Calculated properties

compound & method & Mo-P distance (new bond in the first product) [Å] & Mo-P Mayer bond order (new bond in the first product) & Hirshfeld charge on the Mo in the first product [e] & H-Cl distance (new bond in the second product) [Å] & H-Cl Mayer bond order (new bond in the second product) \\
\hline
MoCl₄ + PH₃ → Mo(PH₂)Cl₃ + HCl (gas-phase protonolysis) & ωB97X-D3(BJ) & 2.39 & 1.18 & 0.54 & 1.28 & 0.99 \\